Simulation summary

r2SCAN+U with spin-orbit coupling run on YMoO₃ in Pnma, no. 62 finished: weak ferromagnetic component of the moment per magnetic ion = 0.105 Bohr magnetons, canting angle of the magnetic moments = 2.13 °